The (110) surface of Ti2WNi in P4/mmm (10.9 Å film) was studied in DFT-HSE06, where its calculated band gap equals 0.0 eV.
NiCuBaP4 in I-4m2, #119 was studied in DFT-HSE06, where its density of states within about 0.4 eV of the Fermi level equals 0.160 states/eV per atom.